Calculated properties

crystal & symmetry & theory & result \\
\hline
SbOF$_{3}$ & Immm & r2SCAN+rVV10 & average net Bader charge per Sb atom 3.37 e; average net Bader charge per O atom -1.26 e; average net Bader charge per F atom -0.70 e \\
TaV2O6 & P1 & r2SCAN+U & tantalum electric field gradient (V$_{zz}$) 31.6 ×10²¹ V/m²; EFG asymmetry parameter η at the Ta site 0.55; magnitude of the Ta quadrupole coupling constant 2420 MHz; highest NQR transition frequency for Ta 502 MHz \\
Ba$_{5}$AuIn$_{4}$ & P4/mmm & r²SCAN & average net Bader charge per Ba atom 1.13 e; average net Bader charge per Au atom -1.27 e; average net Bader charge per In atom -1.10 e \\
ordered Ga$_{0.25}$Al$_{1.75}$O$_{3}$ & R-3 & GW (G0W0 from r2SCAN) & quasi-particle pole strength at the valence band top 0.82; QP weight at the CBM 0.86; calculated E$_{g}$ (with SOC) 8.84 eV \\